Q: What does MACE-MPA-0 (machine-learned potential) give for monoclinic Lu-Cu-Al compound Lu2CuAl3 [Cm, monoclinic]?
A: The GH is 44.90 GPa, the E_VRH is 114.0 GPa, the Voigt-Reuss-Hill Poisson ratio ν_VRH is 0.269, the polycrystalline longitudinal sound velocity is 4.484 km s⁻¹, the aggregate shear-wave velocity VS is 2.521 km s⁻¹ and the Debye temperature derived from elastic moduli is 311.0 K.

Q: What does hybrid DFT (HSE06) give for Sr2MnPbTe4 [P2/m] (on the lattice of Sr2CaPbTe4)?
A: The computed bandgap is 2.05 eV.

Task: estimate the r2SCAN-L result for trigonal RuOF [P3m1, trigonal].
Answer: largest atomic spin magnetic moment 0.710 μB

Task: estimate the DFT (r2SCAN) result for trigonal TiMoGeC3 [P3m1, trigonal] ((0001) biaxial strain, ε = +0.8%).
Answer: lowest q = 0 optical phonon frequency ν_opt (minus sign if imaginary) 65.09 cm-1

Q: What does HSE06+D3 give for trigonal Ir4SO3Cl4 [P3m1, trigonal]?
A: The cell volume per atom is 16.4 Å³/atom.

Task: estimate the HISS+SOC result for monoclinic barium tungsten oxide (BaW2O6) [C2/m, monoclinic].
Answer: cell volume per atom 14.9 Å³/atom

Task: estimate the DFT (PBEsol) result for rhombohedral zirconium vanadium carbide (ZrV2C2) [R-3m, rhombohedral].
Answer: C33 408.7 GPa, C44 77.96 GPa, Voigt-Reuss-Hill Poisson ratio ν_VRH 0.283, polycrystalline longitudinal sound velocity 7.645 km s⁻¹, aggregate shear-wave velocity VS 4.206 km s⁻¹ and Debye temperature derived from elastic moduli 617.3 K

Task: estimate the DFT (PBEsol) result for tetragonal B7N4As3 [I-4m2, tetragonal].
Answer: formation energy per atom -0.18 eV/atom